Computed values

Task: estimate the DFT-PBEsol result for tetragonal AlNbO4 (space group I-4m2) (relaxed from the Imm2 structure).
Answer: energy per atom referenced to the I-4m2 structure 0.00 meV/atom